DFT results

When a Zn atom (bonded to 5 O; 3.69 Å from the defect) at interstitial H (charge -1; as H on metal; nearest metals In at 1.9 Å, Ga at 2.0 Å, Zn at 2.6 Å, Ga at 3.1 Å and Zn at 3.4 Å) in InGaZnO4 with an amorphous structure is calculated with LAK on r2SCAN geometries (remark: such values missed their lab check; a learned potential made the glass; usually not the lowest form at this charge; the sign means little, as η is near 1), the quadrupole coupling C_Q of ⁶⁷Zn is 18.8 MHz. When a Zn atom (bonded to 4 O; 3.59 Å from the defect) at an O vacancy holding one H (charge +1; as H on metal; the missing O was bonded to 1 In and 3 Zn; nearest metals Zn at 1.8 Å, In at 2.1 Å, Zn at 2.3 Å, Zn at 2.5 Å and Zn at 3.6 Å) in amorphous phase of In-Ga-Zn-O with 1:1:2 cation stoichiometry is calculated with LAK on r2SCAN geometries (remark: such values missed their lab check; a learned potential made the glass), the quadrupole coupling C_Q of ⁶⁷Zn is -16.6 MHz. When a Zn atom (bonded to 4 O at 1.91 to 2.04 Å) (the higher in coupling of 2 such) in amorphous phase of In-Ga-Zn-O with 1:1:4 cation stoichiometry (undefected host, quenched structure no. 3) is calculated with HSE06 on r2SCAN geometries (remark: such values missed their lab check; a learned potential made the glass), the quadrupole coupling C_Q of ⁶⁷Zn is 20.0 MHz. When a Zn atom (bonded to 3 O; 3.29 Å from the defect) at interstitial H (charge -1; as H on metal; nearest metals In at 1.8 Å, In at 2.5 Å, In at 2.9 Å, In at 3.2 Å and Zn at 3.3 Å) in amorphous phase of In-Ga-Zn-O with 2:1:3 cation stoichiometry is calculated with r2SCAN (remark: such values missed their lab check; a learned potential made the glass; usually not the lowest form at this charge), the quadrupole coupling C_Q of ⁶⁷Zn is 48.8 MHz and the field-gradient asymmetry η is 0.71. We ran r2SCAN on a Zn atom (bonded to 4 O; to 5 O without the defect; 2.21 Å from the defect) at an O vacancy holding two H (charge 0; as two H on metals; the missing O was bonded to 1 In, 1 Ga and 2 Zn; nearest metals In at 1.9 Å, Ga at 2.0 Å, Zn at 2.1 Å, Zn at 2.2 Å and Zn at 3.6 Å) in amorphous phase of In-Ga-Zn-O with 2:1:1 cation stoichiometry (remark: such values missed their lab check; a learned potential made the glass) and found that its quadrupole coupling C_Q of ⁶⁷Zn is -21.8 MHz and its field-gradient asymmetry η is 0.89. We ran LAK on r2SCAN geometries on a Zn atom (bonded to 4 O; 2.53 Å from the defect) at interstitial H (charge -1; as a hydroxyl; nearest metals Zn at 2.4 Å, Zn at 2.5 Å, Zn at 2.6 Å, Zn at 2.6 Å and Zn at 2.7 Å) in a-InZnO (In:Zn = 1:3) (remark: such values missed their lab check; a learned potential made the glass; it may ionize in a larger cell; metals trap two of the electrons, and in HSE06 such forms are almost never as stable as charge +1) and found that its quadrupole coupling C_Q of ⁶⁷Zn is -16.6 MHz. When a Zn atom (bonded to 4 O at 1.92 to 2.00 Å) in amorphous phase of In-Ga-Zn-O with 5:1:6 cation stoichiometry (undefected host, quenched structure no. 3) is calculated with r2SCAN with semicore states (remark: such values missed their lab check; a learned potential made the glass), the quadrupole coupling C_Q of ⁶⁷Zn is 11.0 MHz. When a Zn atom (bonded to 4 O; 2.49 Å from the defect) at an O vacancy holding two H (charge 0; as two H on metals; the missing O was bonded to 1 In, 1 Ga and 2 Zn; nearest metals Ga at 1.8 Å, Zn at 1.8 Å, Zn at 2.5 Å, In at 2.9 Å and Zn at 3.5 Å) in amorphous phase of In-Ga-Zn-O with 1:3:6 cation stoichiometry is calculated with r2SCAN (remark: such values missed their lab check; a learned potential made the glass; includes a lasting rearrangement of the glass), the quadrupole coupling C_Q of ⁶⁷Zn is -18.0 MHz and the field-gradient asymmetry η is 0.67. When a Zn atom (bonded to 4 O; to 5 O without the defect; 3.84 Å from the defect) at an O vacancy (charge 0; the missing O was bonded to 1 In and 2 Ga; nearest metals Ga at 1.6 Å, Ga at 1.6 Å, In at 2.7 Å, Ga at 3.2 Å and Zn at 3.3 Å) in amorphous phase of In-Ga-Zn-O with 2:1:2 cation stoichiometry is calculated with HSE06 on r2SCAN geometries (remark: such values missed their lab check; a learned potential made the glass), the quadrupole coupling C_Q of ⁶⁷Zn is 15.5 MHz. We ran LAK on r2SCAN geometries on a Zn atom (neighbours O at 1.90, 2.02, 2.07 and 2.11 Å; nearest metal In at 3.07 Å; 3.83 Å from the defect) at interstitial H (charge +1; as a hydroxyl; nearest metals Ga at 2.2 Å, Ga at 2.5 Å, Ga at 2.7 Å, In at 2.8 Å and Ga at 3.3 Å) in amorphous phase of In-Ga-Zn-O with 2:2:1 cation stoichiometry (remark: such values missed their lab check; a learned potential made the glass) and found that its quadrupole coupling C_Q of ⁶⁷Zn is 35.2 MHz and its field-gradient asymmetry η is 0.47. We ran r2SCAN on a Zn atom (bonded to 4 O; to 5 O without the defect; 3.46 Å from the defect) at an O vacancy holding two H (charge +2; as one H on metal and a hydroxyl; the missing O was bonded to 1 In, 1 Ga and 2 Zn; nearest metals Ga at 1.8 Å, Zn at 2.1 Å, In at 2.5 Å, Zn at 2.9 Å and Zn at 3.5 Å) in amorphous phase of In-Ga-Zn-O with 4:2:3 cation stoichiometry (remark: such values missed their lab check; a learned potential made the glass) and found that its quadrupole coupling C_Q of ⁶⁷Zn is 11.3 MHz and its field-gradient asymmetry η is 0.55. When a Zn atom (bonded to 3 O; to 4 O without the defect; 2.38 Å from the defect) at an O vacancy (charge 0; the missing O was bonded to 1 In and 4 Zn; nearest metals Zn at 1.7 Å, Zn at 1.7 Å, In at 2.3 Å, Zn at 2.3 Å and Zn at 2.4 Å) in a-InZnO (In:Zn = 1:5) is calculated with HSE06 on r2SCAN geometries (remark: such values missed their lab check; a learned potential made the glass; it may ionize in a larger cell), the quadrupole coupling C_Q of ⁶⁷Zn is 50.0 MHz. We ran HSE06 on r2SCAN geometries on a Zn atom (bonded to 4 O; 3.82 Å from the defect) at an O vacancy (charge +2; the missing O was bonded to 4 Zn; nearest metals Zn at 2.3 Å, Zn at 2.7 Å, Zn at 2.8 Å, Zn at 3.4 Å and Zn at 3.7 Å) in a-GaZnO (Ga:Zn = 1:5) (remark: such values missed their lab check; a learned potential made the glass) and found that its quadrupole coupling C_Q of ⁶⁷Zn is -27.5 MHz. When a Zn atom (bonded to 4 O at 1.91 to 2.11 Å) in amorphous In-Zn oxide (In:Zn = 1:1) (defect-free, quenched sample 1) is calculated with LAK on r2SCAN geometries (remark: such values missed their lab check; a learned potential made the glass), the quadrupole coupling C_Q of ⁶⁷Zn is 30.2 MHz. We ran r2SCAN on a Zn atom (neighbours O at 1.86, 1.94 and 1.95 Å; nearest metal Ga at 3.13 Å; 2.93 Å from the defect) at interstitial H (charge +1; as a hydroxyl; nearest metals Ga at 2.5 Å, Ga at 2.5 Å, Zn at 2.6 Å, Zn at 2.9 Å and Ga at 3.1 Å) in a-GaZnO (Ga:Zn = 5:1) (remark: such values missed their lab check; a learned potential made the glass) and found that its quadrupole coupling C_Q of ⁶⁷Zn is 43.4 MHz and its field-gradient asymmetry η is 0.62. We ran HSE06 on r2SCAN geometries on a Zn atom (bonded to 4 O at 1.89 to 2.06 Å) in amorphous In-Ga-Zn oxide (In:Ga:Zn = 3:1:2) (defect-free, quenched sample 1) (remark: such values missed their lab check; a learned potential made the glass) and found that its quadrupole coupling C_Q of ⁶⁷Zn is -14.2 MHz.